Simulation summary

DFT-r2SCAN predicts that Y2ZnGa3 (space group P3m1, no. 156) has a g(EF) of 0.47 per eV per atom.

DFT-r2SCAN predicts that BaYMg2Au4 (space group R-3m) has a g(EF) of 0.49 per eV per atom.